Within DFT-r2SCAN, Sc12CsSe15 (P-62m, hexagonal) is found to have a shear modulus of 19 GPa and a Young's modulus of elasticity of 48 GPa.
The (001) surface of BaIr3O6 (Cmcm) was studied in DFT-r2SCAN (remark: on (001), nearest to Ba and O), where its r2SCAN dissociative adsorption energy of H2 (adjacent fragments) equals 0.57 eV.
TiAl3NiY3O12 (Ia-3, cubic) was studied in DFT-r2SCAN (remark: the magnetic order is undecided), where its largest site-resolved magnetic moment equals 1.67 Bohr magnetons, its saturation magnetic polarisation J_s equals 0.10 T and its FM stabilisation energy against the most favourable competing order equals 0.0 meV per magnetic atom.
quicklime (P6_3/mmc, hexagonal) was studied in the study of doping limits (r2SCAN, against HSE06's band edges), where its p-type doping limit relative to the valence band maximum equals 0.06 eV and its depth of the n-type pinning level below the bottom of the conduction band equals 0.39 eV.
Within DFT-r2SCAN, IrCoP (F-43m, cubic) is found to have a shear modulus of 103 GPa and a Young's modulus of elasticity of 274 GPa.
Within r2SCAN, against HSE06's band edges, a N_O center in Ta4Tl2O11 (R-3c, rhombohedral) is found to have a dopant acceptor level above the VBM of 0.79 eV and a depth of the defect's deepest level from the nearer band edge of 0.79 eV.
Within DFT-HSE06, MgIn2Ti(BO3)4 (R-3) is found to have a mean atomic volume of 10 Å³ per atom.
Within DFT-r2SCAN, Nb3HfO6 (R-3, rhombohedral) is found to have a calculated minimum direct band gap of 1.49 eV.
Ti12Zr4Cs8O35Te (P1, triclinic) was studied in DFT-r2SCAN, where its bulk modulus B equals 45 GPa.
Within r2SCAN+rVV10, NbKO2 (P6_3/mmc, hexagonal) is found to have a shear modulus of 101 GPa and a Young's modulus of elasticity of 250 GPa.
Within HSEsol, pyrite-type CdS2 (Pa-3) is found to have a mean atomic volume of 21 Å³ per atom.
The (110) surface of Sc2HfO5 (Cmcm) (against: GaAs) was studied in HSE06, as a correction to r2SCAN, where its ionization energy I from DFT-HSE06 equals 7.31 eV and its E_vac − E_C (HSE06) equals 0.73 eV.
Within DFT-r2SCAN, a (012)-oriented PtTaSi surface (Pnma, orthorhombic) is found to have a specific surface energy of 2.1 J/m².
TeSO6 (P-1, triclinic) was studied in r2SCAN+D4, where its calculated density equals 4.17 g/cm3.
Within DFT-r2SCAN, YSc(BO3)2 (R-3) is found to have an E_form of -3.3 eV/atom.
Within HSE06+D3, Cs2LiGaAs2 (P-4m2) is found to have an E_form of -0.7 eV/atom.